Computed values

HSE06 ΔSCF on r2SCAN+rVV10 geometries predicts that a surface O atom (bonded to H and 2 Hf, and to W of the adsorbate; donating an H bond to O; 0.5 Å below the adsorbate-free surface's top heavy atom) beside the adsorbed product of the step W(CO)6 → W(CO)5* + CO on hydroxylated monoclinic HfO$_{2}$($\bar{1}$11) surface (2.3 terminal OH/nm², 2.3 bridging OH/nm²) (coverage 0.76 per nm²) (remark: its lab check passed, but had no case like this; the product may have lower forms) has an O 1s binding energy (referenced to the vacuum level of the adsorbate-free surface, calibrated to one measured line) of 536.61 eV and an O 1s relative binding energy (substrate line set to zero) of 1.41 eV.

HSE06 ΔSCF on r2SCAN+rVV10 geometries gives a surface O atom (bonded to Si, and to Hf of the adsorbate; 0.3 Å below the adsorbate-free surface's top heavy atom) beside the adsorbed product of the step O-Hf(NEtMe)3* + AcOH → O-Hf(NEtMe)2(OAc)* + HNEtMe (earlier: Hf(NEtMe)4 binds at O-H and loses NEtMe as HNEtMe) on (101)-oriented α-cristobalite SiO$_{2}$ with a single-silanol surface concentration of 4.9 × 10¹⁴ cm⁻² (coverage 0.61 per nm²) (remark: its lab check passed, but had no case like this; the product may have lower forms) an O 1s binding energy (referenced to the vacuum level of the adsorbate-free surface, calibrated to one measured line) of 536.28 eV and an O 1s relative binding energy (substrate line set to zero) of -1.67 eV.

HSE06 ΔSCF on r2SCAN+rVV10 geometries predicts that a surface O atom (bonded to H and Zr, and to Ti of the adsorbate; 0.9 Å above the adsorbate-free surface's top heavy atom) beside intact adsorbed TiCl4 on hydroxylated monoclinic ZrO2(-111), with 4.5 bridging OH per nm² (coverage 0.75 per nm²) (remark: its lab check passed, but had no case like this; a bond of the surface opens) has an O 1s binding energy (referenced to the vacuum level of the adsorbate-free surface, calibrated to one measured line) of 536.47 eV and an O 1s relative binding energy (substrate line set to zero) of 1.84 eV.

PBEsol ΔSCF on r2SCAN+rVV10 geometries predicts that a surface O atom (bonded to 3 Al, and to C of the adsorbate; 0.2 Å above the adsorbate-free surface's top heavy atom) beside intact adsorbed acetic acid on bare (1$\bar{1}$02) surface of α-Al$_{2}$O$_{3}$ (coverage 0.82 per nm²) (remark: at best metastable, as a reacted form is lower) has an O 1s binding energy (referenced to the vacuum level of the adsorbate-free surface, calibrated to one measured line) of 537.41 eV and an O 1s relative binding energy (substrate line set to zero) of 1.29 eV.